According to PBE0-D3(BJ)//ωB97X-D3(BJ), the H⁻ + NF2⁺ ion-pair channel of gas-phase NHF2 under electron impact (remark: not checked against measurements) has an Eth (thermochemical, 0 K) of 14.03 eV.
At the PBE0-D3(BJ)//ωB97X-D3(BJ) level, the ionizing collision of an electron with a free SiFClBr molecule producing SiFBr + Cl⁺ + 2e (remark: not checked against measurements) shows an Eth (thermochemical, 0 K) of 15.90 eV.
At the r2SCAN-D4//ωB97X-D3(BJ) level, the ionizing collision of an electron with a free MoO2Cl(NH2) molecule producing MoOCl(NH2) + O⁺ + 2e (remark: not checked against measurements; a ground state's spin is unsure) shows an Eth (thermochemical, 0 K) of 20.45 eV.
At the PBE0-D3(BJ)//ωB97X-D3(BJ) level, the ionizing collision of an electron with a free GaFBr2 molecule producing GaFBr + Br⁺ + 2e (remark: not checked against measurements) shows an Eth (thermochemical, 0 K) of 15.23 eV.
According to B2GP-PLYP-D3(BJ)//ωB97X-D3(BJ), the gas-phase dissociative electron attachment e⁻ + CaF2 → CaF + F⁻ (remark: not checked against measurements) has an Eth (thermochemical, 0 K) of 2.57 eV.
According to ωB97M-V//ωB97X-D3(BJ), the gas-phase dissociative ionization e⁻ + GaH2Ph → GaHPh⁺ + H + 2 e⁻ (remark: not checked against measurements) has an Eth (thermochemical, 0 K) of 9.70 eV.
At the ωB97M-V//ωB97X-D3(BJ) level, the gas-phase dissociative electron attachment e⁻ + Mo(O)Me → MoO + CH3⁻ (remark: not checked against measurements) shows an Eth (thermochemical, 0 K) of 2.83 eV.
At the B2GP-PLYP-D3(BJ)//ωB97X-D3(BJ) level, the ionizing collision of an electron with a free RhCl2 molecule producing RhCl + Cl⁺ + 2e (remark: not checked against measurements) shows an Eth (thermochemical, 0 K) of 15.87 eV.
At the B2GP-PLYP-D3(BJ)//ωB97X-D3(BJ) level, the gas-phase dissociative ionization e⁻ + TaCl4(dmae) → TaCl4 + dmae⁺ (rearranged) + 2 e⁻ (dmae: 2-dimethylaminoethoxo) (remark: not checked against measurements) shows an Eth (thermochemical, 0 K) of 10.04 eV.
At the PBE0-D3(BJ)//ωB97X-D3(BJ) level, Ni(CO)2⁻ formation through loss of neutral CO in DEA to gaseous Ni(CO)3 (remark: not checked against measurements; the double hybrid and the other functionals disagree) shows an Eth (thermochemical, 0 K) of 0.78 eV.
At the B2GP-PLYP-D3(BJ)//ωB97X-D3(BJ) level, the gas-phase dissociative electron attachment e⁻ + Hf(MeCp)(NMe2) → Hf(MeCp) + NMe2⁻ (remark: not checked against measurements; a ground state's spin is unsure; spin-contaminated) shows an Eth (thermochemical, 0 K) of 3.51 eV.
According to ωB97M-V//ωB97X-D3(BJ), the gas-phase ion-pair formation e⁻ + CuCp(NMe3) → Cu(NMe3)⁺ + Cp⁻ + e⁻ (remark: not checked against measurements) has an Eth (thermochemical, 0 K) of 7.00 eV.